InN (indium(III) nitride), O at an interstitial site, charge state +1, 1 unpaired electron, free-carrier scattering neglected, defect concentration 1 × 10²⁰ cm⁻³, T = 300 K, RTA by r2SCAN + T-matrix and Boltzmann transport (remark: this method missed its lab check on dopants that give free carriers; the defect's scattering is probably a little low; leaves out scattering by the defect's spin or reorientation; rough, as an atom is too loosely held to be harmonic) -> frequency below which phonons contribute 50% of κ_L 1.7 THz, MFP below which phonons contribute 50% of the lattice thermal conductivity 200 nm
baddeleyite (zirconium oxide), O-site H, threefold-coordinated O site, -1 charge state, free-carrier scattering neglected, defect concentration 1×10²⁰ cm⁻³, T = 300 K, RTA by HSE06 (partly with r2SCAN force constants) + T-matrix and Boltzmann transport (remark: the same calculation in r2SCAN missed its lab check on dopants that give free carriers; the defect's scattering is probably a little low; the change in the bonds probably reaches beyond the atoms calculated; the host's anharmonic force constants fit less well than usual) -> frequency below which phonons contribute 50% of κ_L 2.7 THz, MFP below which phonons contribute 50% of the lattice thermal conductivity 24 nm
rutile SnO2 (P42/mnm), Be on Sn's site, charge -2, Be relaxed off the site, no free-carrier scattering, 1e20 defects/cm³, 300 K, relaxation-time approximation by PBEsol (partly with r2SCAN force constants) + T-matrix and Boltzmann transport (remark: the same calculation in r2SCAN missed its lab check on dopants that give free carriers; the defect's scattering is probably a little low) -> frequency below which phonons contribute 50% of κ_L 2.3 THz, MFP below which phonons contribute 50% of the lattice thermal conductivity 38 nm
GaN (gallium(III) nitride), Ga-site Na, charge state +1, 3 unpaired electrons, free-carrier scattering neglected, defect concentration 1 × 10²⁰ cm⁻³, T = 300 K, RTA by r2SCAN + T-matrix and Boltzmann transport (remark: this method missed its lab check on dopants that give free carriers; the defect's scattering is probably a little low; leaves out scattering by the defect's spin or reorientation; the change in the bonds probably reaches beyond the atoms calculated; sensitive to a small gap between the defect's levels) -> frequency below which phonons contribute 50% of κ_L 1.9 THz, MFP below which phonons contribute 50% of the lattice thermal conductivity 660 nm
bixbyite In2O3 (Ia-3), interstitial Si, charge +4, no free-carrier scattering, 1e20 defects/cm³, 300 K, relaxation-time approximation by HSE06 (partly with r2SCAN force constants) + T-matrix and Boltzmann transport (remark: the same calculation in r2SCAN missed its lab check on dopants that give free carriers; the defect's scattering is probably a little low) -> frequency below which phonons contribute 50% of κ_L 1.2 THz, MFP below which phonons contribute 50% of the lattice thermal conductivity 160 nm
ZnTe (F-43m), Sb on Zn's site, charge +1, no free-carrier scattering, 1e20 defects/cm³, 300 K, relaxation-time approximation by HSE06 (partly with r2SCAN force constants) + T-matrix and Boltzmann transport (remark: the same calculation in r2SCAN missed its lab check on dopants that give free carriers; the defect's scattering is probably a little low; from a small supercell, whose images affect the defect strongly) -> frequency below which phonons contribute 50% of κ_L 1.6 THz, MFP below which phonons contribute 50% of the lattice thermal conductivity 63 nm
4H-carborundum (P63mc, #186), Cr at an interstitial site, 4H polytype, charge +1, 1 unpaired electron(s), no free-carrier scattering, 1×10²⁰ defects/cm³, 300 K, RTA by r2SCAN + T-matrix and Boltzmann transport (remark: this method missed its lab check on dopants that give free carriers; the defect's scattering is probably a little low; leaves out scattering by the defect's spin or reorientation) -> frequency below which phonons contribute 50% of κ_L 3.3 THz, MFP below which phonons contribute 50% of the lattice thermal conductivity 1000 nm
wurtzite ZnO (P63mc), C on O's site, charge +4, C relaxed off the site, like an interstitial beside a vacancy, no free-carrier scattering, 1e20 defects/cm³, 300 K, relaxation-time approximation by r2SCAN + T-matrix and Boltzmann transport (remark: this method missed its lab check on dopants that give free carriers; the defect's scattering is probably a little low; rough, as an atom is too loosely held to be harmonic) -> frequency below which phonons contribute 50% of κ_L 3.2 THz, MFP below which phonons contribute 50% of the lattice thermal conductivity 14 nm